DFT results

At the r2SCAN meta-GGA level, Ti solute at the (112̄2)[11̄00] symmetrical tilt grain boundary in hcp Ru (A = 0.95 nm² per solute) (remark: not checked against measurements; the host has moments that may be an artifact) shows an E_seg^FS (substitutional site in bulk Ru → most stable site on either fracture surface, negative = bound) of -0.49 eV.
At the r2SCAN meta-GGA level, a Ga atom (bonded to 4 O; 2.30 Å from the defect) at an O vacancy (charge +2; the missing O was bonded to 1 In, 1 Ga and 1 Zn; nearest metals Zn at 1.7 Å, In at 2.3 Å, Ga at 2.3 Å, Ga at 3.3 Å and Zn at 3.5 Å) in amorphous InGaZnO₄ with a low mass density of 4.75 g cm⁻³ (remark: such values missed their lab check; a learned potential made the glass) shows a nuclear quadrupole coupling constant C_Q of ⁷¹Ga of 23.9 MHz and a quadrupole asymmetry parameter η of 0.34.
According to HSE06-D3(BJ)//r2SCAN+rVV10, the etch step (*NH)(*O)2SiF + CH3F(g) → (*O)2SiF2···*NH(CH3) (CH3F adding across the Si-N back bond; NH in place of one of the site's O neighbours) on α-cristobalite SiO2(101) with 4.9 single silanols per nm² (1.63 nm² cell) (remark: r2SCAN+rVV10 missed its lab check on barriers) has a ΔE‡ relative to the adsorbed state of 2.83 eV, a transition-state energy relative to the separated reactants of 2.52 eV and a backward reaction barrier of 2.94 eV.
At the DFT (PBEsol) level, the band of the O-H stretch of hydrogen-bonded OH bonded to two Hf (the 3rd highest in wavenumber of 3 such; one mode per cell) at the reacting site after the step (O)2HfCl2* + H2O → (O)2HfCl(OH)* + HCl (earlier: HfCl4 binds at O-H and loses Cl as HCl, then the grafted group loses Cl as HCl to another O-H) on hydroxyl-terminated monoclinic HfO₂(1̄11) with 2.3 terminal and 2.3 bridged OH per nm² (1.3 nm² supercell) (remark: the product may have lower forms) shows a mean length of the bonds involved in the stretch of 1.032 Å.
At the r2SCAN on HSE06 geometries level, the Hᵢ–Pt_Si pair in diamond cubic silicon (charge 0, spin 1/2, about Cs symmetry, nucleus: Si with 4 Si at 2.36 to 2.38 Å, 3.89 Å from the atom with the most spin, mean of 2 alike) shows an atomic spin population (Voronoi partitioning) of 0.021 electrons.
At the r2SCAN meta-GGA level, CoSi₂ (cobalt disilicide) (space group Fm3̄m) (C1 (fluorite) structure, pulled along [100] with a hydrostatic tensile preload held at 2 GPa, other stresses relaxed, stress and strain net of the preload) (remark: run without spin, though a magnetic state lies lower at the highest stress; past the first instability in r2SCAN) shows a lateral strain in the [010] direction at 45% elongation of -9.0 %, a lateral strain in the [010] direction at 47.5% elongation of -9.2 %, a lateral strain in the [010] direction at 50% elongation of -9.4 %, a lateral strain in the [010] direction at 52.5% elongation of -9.5 %, a lateral strain in the [010] direction at 55% elongation of -9.7 % and a lateral strain in the [010] direction at 57.5% elongation of -9.8 %.